Simulation summary

Task: estimate the phonons alone in r²SCAN, at 300 K result for antiperovskite Nd₃InN.
Answer: electron mean free path λ at 300 K (r2SCAN) 8.5 nm

Task: estimate the r²SCAN+rVV10 result for monoclinic SiTe₂O₈ (P2₁, No. 4).
Answer: net magnetic moment μ 0.0 μB/atom

Task: estimate the r²SCAN result for triclinic CaBi₂O₄ (P1̄, No. 2).
Answer: computed E_gap 3.2 eV

Task: estimate the r²SCAN+rVV10 result for HfSnS3 (Pnma).
Answer: ρ 5.77 g cm⁻³ and E_coh 5.14 eV/atom
Measurements on it find a density of 5.578 g/cm³ (orthorhombic, calculated from X-ray cell).

Q: What does r²SCAN give for trigonal KBa₂CrNbReO₉ (P3m1, No. 156)?
A: The ΔE_f is -2.6 eV/atom.

Task: estimate the r²SCAN result for tetragonal Mg₂Cu₂SnGe (P4̄m2, No. 115).
Answer: bulk elastic modulus 77 GPa

Q: What does r²SCAN give for cubic LaPt₄Ag (F4̄3m, No. 216)?
A: The net magnetic moment μ is 0.0 μB/atom.

Q: What does QSGW with the vertex give for monoclinic Cs₄Cd₃Te₇ (Cm, No. 8)?
A: The quasiparticle band gap from QSGW including vertex corrections is 1.72 eV and the E_g^dir (QSGW + vertex) is 1.78 eV.